Crystal  Symmetry  System  Functional  Remark  Result
TiAu4  I4/m, No. 87  +2% (001) biaxial strain, out-of-plane dimension fixed  DFT (r2SCAN)  -  mean nearest-neighbour (NN) spacing 2.831 Å; smallest first-neighbour distance of gold 2.822 Å; longest center-to-vertex distance in the Au coordination polyhedron 3.114 Å
CdZn3SnO6  R3m, No. 160  +6.75% shear, axes [1-100] and [0001]  DFT (r2SCAN)  -  strain energy 5.947 meV atom⁻¹; shear stress 2.327 GPa
In2TaPO8  Cmmm  at 6 GPa  DFT (r2SCAN)  -  hole effective mass (harmonic mean over directions) 2.063 m_0
Ta2Ni5Pd5  Pmmm  -3% uniaxial strain along [010], other dimensions held  optB88-vdW  -  average DOS within approximately ±0.4 eV of the Fermi level 0.742 states/eV per atom
Ti3TaMg2C2  P3m1  -  PET-MAD-S 1.6 (machine-learned potential)  -  cell volume per atom 15.2 Å3/atom
chalcopyrite CdSnAs2  I-42d  +1% uniaxial strain along [100]  DFT (PBEsol)  -  cell volume per atom 28.1 Å3/atom
SrScAgTe3  P2_1/m, No. 11  -  rSCAN  doubtful: it includes the strain energy of another functional's geometry  E_f -1.30 eV atom⁻¹
VCr2MgB4  Pmmm, No. 47  -  DFT (r2SCAN)  -  cell volume per atom 9.3 Å3/atom
PdS  P6_3/mmc, No. 194  +2% (0001) biaxial strain, out-of-plane dimension fixed  DFT (PBEsol)  -  min. optical phonon freq. at Γ (imag. as negative) 72.82 1/cm
Ga2AlB2As5  Cm, No. 8  Cm-type order, 50% pairs of dissimilar atoms  revPBE0  -  calculated energy gap 1.97 eV
GeZrO3  R3m, No. 160  -  r²SCAN-L  -  cell volume per atom 14.4 Å3/atom
CaAuIn  Pnma  at 4 GPa  rMS-RPBEl  -  average DOS within approximately ±0.4 eV of the Fermi level 0.410 states/eV per atom
Ag5Cu  P4/mmm, No. 123  -  MACE-MPA-0 (machine-learned potential)  -  E_f 0.04 eV atom⁻¹
CaPbTe2  P4/mmm, No. 123  -  hybrid DFT (HSE06)  -  calculated energy gap 1.47 eV
Ca2SrCuO4  Cmmm, No. 65  -  TM  -  average DOS within approximately ±0.2 eV of the Fermi level 0.090 states/eV per atom
Au2AgIn  I4/mmm, No. 139  -  MS1  -  average DOS within approximately ±0.2 eV of the Fermi level 0.303 states/eV per atom; mean magnitude of the group velocity on the Fermi surface 12.18 10⁵ m/s